DFT results

Si(110), with one H on each top Si atom, etch step (*Si)(*SiH)SiF2 → the surface without it + SiF2(g) (SiF2 leaving; once the site has reacted with 1 HF), 1.25 nm² cell
functional: transition-state theory on HSE06-D3(BJ)//r2SCAN+rVV10
remark: r2SCAN+rVV10 missed its lab check on barriers
log10 of the first-order rate constant (s⁻¹) for crossing the reaction barrier at 25 °C: -23.1
log10 of the first-order rate constant (s⁻¹) for crossing the reaction barrier at 250 °C: -7.2
log10 of the first-order rate constant (s⁻¹) for crossing the reaction barrier at 600 °C: 1.2

amorphous SiO2 film surface with an areal OH density of 4.1/nm², reaction O-H* + RuO4 → O-RuO3(OH)* at a full inhibitor layer of methanesulfonic acid (bound by MeSO3H + OH* → CH3SO3* + H2O; 3.4 per nm²), 1.45 nm² cell, gas at 10 Pa
functional: transition-state theory on r2SCAN+rVV10
remark: not checked against measurements; one patch of a glass that a learned potential made; the product can fall back, so it assumes a further step that takes 1 s; the slab has a lower form; with estimated vibrations
base-10 logarithm of the per-site net rate in s⁻¹ at 150 °C, assuming no competing reactions: -28.8
base-10 logarithm of the per-site net rate in s⁻¹ at 250 °C, assuming no competing reactions: -25.6
base-10 logarithm of the per-site net rate in s⁻¹ at 350 °C, assuming no competing reactions: -23.4

gas-phase dissociation Ru(CO)3(PMe3) → Ru(CO)3 + PMe3
functional: r2SCAN-D4//ωB97X-D3(BJ)
remark: not checked against measurements
bond dissociation energy at 0 K: 2.24 eV

neutral Si–Ge bond hydrolysis in SiH(GeH3)(SiH3)–GeH3 (SiGe cluster model) in water, 3 further explicit waters, in pure water, associative path
functional: LC-ωPBE-D3(BJ)/SMD//B3LYP-D4
remark: this method missed its lab check; in ωB97M-V/SMD it lies below a neighboring minimum, so is no barrier from that side
relative Gibbs free energy of TS1 (Si-O bond forming and 2 H transfers, 25 °C, separated reactants set to zero): 120.3 kJ/mol

the reaction CCHCHCCCH2CH2CO* → CCH2CH2CO* + CCHCHC* on Ru(0001)
functional: harmonic transition-state theory on rev-vdW-DF2
remark: this method missed its lab check on barriers
log10 of the forward rate coefficient in s⁻¹ at 200 °C: 7.1
log10 of the forward rate coefficient in s⁻¹ at 300 °C: 8.1
log10 of the forward rate coefficient in s⁻¹ at 400 °C: 8.8
log10 of the reverse reaction rate per site in s⁻¹ at unit coverages and 300 °C: 2.0

AlN(0001) with three NH2 and one NH3 per four surface Al atoms, reaction N-H* + Hf(NMe2)4 → N-Hf(NMe2)3* + HNMe2 (Hf(NMe2)4 = tetrakis(dimethylamido)hafnium), 1.00 nm² cell, gas at 10 Pa
functional: transition-state theory on HSE06-D3(BJ)//r2SCAN+rVV10
remark: r2SCAN+rVV10 missed its lab check on sticking probabilities; crowded by its periodic images; includes a surface proton's move; the polar slab has an unscreened field
base-10 logarithm of the per-site net rate in s⁻¹ at 150 °C, assuming no competing reactions: -4.7
base-10 logarithm of the per-site net rate in s⁻¹ at 250 °C, assuming no competing reactions: -4.6
base-10 logarithm of the per-site net rate in s⁻¹ at 350 °C, assuming no competing reactions: -4.6
base-10 logarithm of the per-site net rate in s⁻¹ at 450 °C, assuming no competing reactions: -4.5

electron-induced fragmentation of gas-phase ZrH into H⁺, a neutral zirconium atom and 2 outgoing electrons
functional: CCSD(T)//ωB97X-D3(BJ)
remark: not checked against measurements; a ground state's spin is unsure; an atom's spin-orbit lowering may be too small
thermochemical threshold at 0 K: 15.95 eV

reaction TiH3(SH)(g) + e⁻ → TiH2(SH)⁺(g, rearranged) + H⁻(g) + e⁻
functional: PBE0-D3(BJ)//ωB97X-D3(BJ)
remark: not checked against measurements
thermochemical threshold at 0 K: 8.67 eV

the gas-phase dissociative electron attachment e⁻ + C2F5Cl → CF3CFCl⁻ + F, parent molecule: chloropentafluoroethane
functional: CCSD(T)//ωB97X-D3(BJ)
remark: not checked against measurements
thermochemical threshold at 0 K: 2.88 eV

alpha-quartz GeO2 (No. 152), V_O center, charge +2
functional: DFT-r2SCAN
q_Bader(O) for one atom 4.4 Å from the defect center: -1.27 e
q_Bader(O) for one atom 4.7 Å from the defect center: -1.28 e
q_Bader(Ge) for one atom 4.8 Å from the defect center: 2.50 e
q_Bader(O) for one atom 5.2 Å from the defect center: -1.28 e
q_Bader(Ge) for one atom 5.8 Å from the defect center: 2.50 e
q_Bader(Ge) for one atom 6.0 Å from the defect center: 2.50 e

beta-Si3N4, B_Si–C_N center, charge +1, spin 1/2, on the N site with 3 Si at a mean 1.73 Å, about C1 symmetry, nucleus: N with 3 Si at 1.73 to 1.74 Å, 2.77 Å from the atom with the most spin
functional: r2SCAN on HSE06 geometries
¹⁴N NQCC: -2.11 MHz
Voronoi spin population of the atom: 0.045 electrons

vacant O site near the interface of SiO2 on the (001) surface of Si0.75Ge0.25 strained to Si, 3.0 Å into the amorphous SiO2 from interface 2, at a site bonded to 2 Si
functional: TASK
remark: one site in one model; shallow levels aren't counted
stable charge state across the Si0.75Ge0.25 band gap: 0.00 e

InGaZnO4 in a low-density amorphous state at 5.53 g/cm³, Ga atom (with a share of the trapped electrons; neighbours O at 1.87, 1.88 and 1.92 Å; nearest metal Ga at 2.40 Å; 4.55 Å from the defect) at an O vacancy holding one H (charge -1; as H on metal; the missing O was bonded to 1 In and 2 Ga; nearest metals Ga at 1.6 Å, In at 2.1 Å, Ga at 2.5 Å, Zn at 3.4 Å and In at 3.5 Å)
functional: r2SCAN ΔSCF
remark: not checked against measurements; a learned potential made the glass; metals trap two of the electrons, and in HSE06 such forms are almost never as stable as charge +1; includes a lasting rearrangement of the glass; without the cell's charged background, about 0.2 eV higher per unit of positive charge
ΔE_B(Ga 2p) with respect to the pristine-film Ga average: -0.37 eV

SiC (F-43m), S on C's site at the intrinsic stacking fault on (111), charge 0
functional: r2SCAN (VASP)
remark: the charge may not stay on the guest
defect relaxation volume away from the fault, in the bulk-like region: 9.1 Å3

the reaction AlH3(N(CH3)3)* → AlH3* + N(CH3)3* on Al-terminated γ-TiAl(110)
functional: r2SCAN+rVV10//rev-vdW-DF2
remark: this method puts whole depositions too far uphill; the slab's lower magnetic state isn't used
ΔE_rxn (species adsorbed separately): 0.30 eV

the aqueous conversion of [La(OH)4(H2O)]⁻ (distorted trigonal bipyramidal, singlet) to [La(OH)4]⁻ (tetrahedral, singlet), balanced by liquid water
functional: PBE0-D3(BJ)/SMD//B3LYP-D4 with no outer waters
remark: not checked against measurements
standard free energy change ΔG° at 25 °C: -3.2 kJ/mol

gaseous As(CF3), name: (trifluoromethyl)arsenic
functional: ωB97M-V//ωB97X-D3(BJ)
remark: not checked against measurements
IE_v: 9.89 eV
AIE (cation rearranges): 8.55 eV
electron affinity (vertical): 1.64 eV
AEA: 1.77 eV
anion vertical detachment energy: 1.86 eV

indium gallium oxide (amorphous, 3 In per 1 Ga), O atom (bonded to 3 In; 1.68 Å from the defect) at an O vacancy holding two H (charge +2; as one H on metal and a hydroxyl; the missing O was bonded to 1 In and 2 Ga; nearest metals In at 1.8 Å, Ga at 1.8 Å, Ga at 2.7 Å, Ga at 2.9 Å and Ga at 3.5 Å)
functional: DFT-r2SCAN
remark: such values missed their lab check; a learned potential made the glass
¹⁷O quadrupolar coupling constant C_Q: 4.75 MHz
asymmetry parameter η of the electric field gradient tensor: 0.37

indium gallium oxide (amorphous, 1 In per 1 Ga), In atom (bonded to 4 O and 1 H; to 5 O without the defect; 1.98 Å from the defect) at interstitial H (charge -1; as H on metal; nearest metals Ga at 1.8 Å, In at 2.0 Å, In at 2.7 Å, In at 3.1 Å and In at 3.4 Å)
functional: DFT-r2SCAN
remark: such values missed their lab check, which had only other elements; a learned potential made the glass; usually not the lowest form at this charge; includes a lasting rearrangement of the glass
¹¹⁵In quadrupolar coupling constant C_Q: -279 MHz
asymmetry parameter η of the electric field gradient tensor: 0.73

capture of a free electron by vapor-phase Cd(OH)2 with dissociation to Cd(OH)⁻ + OH
functional: PBE0-D3(BJ)//ωB97X-D3(BJ)
remark: not checked against measurements
thermochemical threshold at 0 K: 1.69 eV

dissociative electron ionisation of an isolated GaH2I molecule giving neutral GaHI, H⁺ and 2 outgoing electrons
functional: PBE0-D3(BJ)//ωB97X-D3(BJ)
remark: not checked against measurements
thermochemical threshold at 0 K: 16.74 eV

isolated Ti_ad on θ-TaN(0001) (clean, Ta termination)
functional: transition-state theory on rev-vdW-DF2
remark: the same calculation in r2SCAN+rVV10 missed its lab check on barriers; the search for paths was incomplete
jump rate per path along the easiest diffusion direction at 25 °C: 1.5e+09 s⁻¹
jump rate per path along the easiest diffusion direction at 100 °C: 6.5e+09 s⁻¹
jump rate per path along the easiest diffusion direction at 250 °C: 3.6e+10 s⁻¹
jump rate per path along the easiest diffusion direction at 400 °C: 9.3e+10 s⁻¹

adsorbate-free W(110), surface W atom (bonded to H and 10 W; level with the adsorbate-free surface's top heavy atom; one of 3 alike) beside reacted HF (split into F (on W) and H (on W)), coverage 0.88 per nm²
functional: RPBE ΔSCF on r2SCAN+rVV10 geometries
remark: its lab check passed, but had no case like this; other products may be lower
BE(W 4f7/2) relative to the Fermi edge with single-line experimental calibration: 31.21 eV
W 4f7/2 binding energy shift relative to the substrate peak: -0.18 eV

P on Te's site in free-standing monolayer 2H-MoTe2
functional: DFT-HSE06
remark: a lower bound, as the guest's own compounds aren't counted; not checked against measurements
E_f (q = 0), Mo-rich, μ_P from black P: 0.18 eV
E_f (q = 0), Te-rich, μ_P from black P: 0.68 eV

m-HfO2, C_O–Si_Hf center, charge +4, at a 3-fold site of O, C1 symmetry, local vibrational mode: the 2nd highest of 3, mainly a stretch of O-C
functional: DFT-r2SCAN
remark: its lab check passed, but had no case like this
Δω_harm (¹²C→¹³C at defect C): -35.2 cm-1
harmonic wavenumber shift Δν for ¹⁸O-for-¹⁶O substitution at one oxygen atom 1.30 Å from the defect's carbon: -22.6 cm-1

amorphous indium gallium zinc oxide with an atomic ratio of In:Ga:Zn = 1:3:2, O atom (bonded to 1 In and 2 Ga; 3.53 Å from the defect) at an O vacancy holding two H (charge 0; as two H on metals; the missing O was bonded to 1 Ga and 3 Zn; nearest metals Ga at 1.8 Å, Zn at 2.0 Å, Zn at 2.2 Å, Zn at 2.2 Å and Ga at 3.0 Å)
functional: DFT-r2SCAN
remark: not checked against measurements; a learned potential made the glass; with the core hole its sign may differ
O 1s binding energy shift without final-state effects, relative to the O average in the defect-free film: -0.10 eV
initial-state contribution to the O 1s binding energy shift, referenced to the same atom with no defect present: -0.11 eV

hexagonal VB2, r2SCAN structure
functional: PBEsol + Boltzmann transport with a constant mean free path
remark: not checked against measurements
[ρ(B) − ρ(0)]/ρ(0) (orbital, B ⊥ J, mean of three axes, Bλ = 100 T nm): 0.36 %
[ρ(B) − ρ(0)]/ρ(0) (orbital, B ⊥ J, mean of three axes, Bλ = 1000 T nm): 16 %
ordinary (orbital) longitudinal magnetoresistance averaged over three axes at a field–mean-free-path product of 100 T nm: 0.17 %
ordinary (orbital) longitudinal magnetoresistance averaged over three axes at a field–mean-free-path product of 1000 T nm: 8.8 %

an isolated pair of neutral Al and Rh atoms, lowest electronic state found, classical scattering by the repulsive part of the potential, by centre-of-mass energy
functional: scalar-relativistic ωB97M-V
remark: not checked against measurements
σ_m at 100 eV: 3.56 Å²
σ_m at 300 eV: 2.18 Å²
σ_m at 1000 eV: 1.09 Å²
σ_m at 3000 eV: 0.521 Å²

gaseous Al2(mmp)2Cl4, from the crystal with space group P21/c, 2 formula units per primitive cell, hypothetical packing copied from the Ga analogue
functional: rev-vdW-DF2
permanent dipole moment: 0.00 D
mean r(Al–Cl): 2.158 Å
mean r(Al–O): 1.929 Å

Ti(0001) with its terrace covered by 0.8 Cl per nm², etch step *TiCl2 + *Cl → TiCl3(g) (the Ti is an adatom, and takes Cl from the terrace), 1.19 nm² cell
functional: r2SCAN+rVV10
remark: other bonds change too; r2SCAN+rVV10's magnetism here may be an artefact; the open-shell product is less sure
zero-point correction to the reaction energy to the separated products: -0.04 eV

transfer of one hydrogen atom from adsorbed Mo(NH)Br3 to the Mo/N-terminated β-Mo2N(001) surface to leave adsorbed MoNBr3
functional: RPBE//rev-vdW-DF2
remark: this method puts whole depositions too far uphill; the program warned about an electronic state
ΔE_rxn (species adsorbed separately): -0.13 eV

fifth transition state in the aqueous cleavage of the Si-O bond of SiF3-OB(OH)3⁻ (a cluster model of borosilicate glass) by water (helped by H3PO4), 3 further explicit waters, etchant at 1 mol/L, associative path; at this point: Si-O breaks
functional: B3LYP-D4/C-PCM
Si–O distance to the leaving group: 2.992 Å
imaginary frequency magnitude: 54 cm-1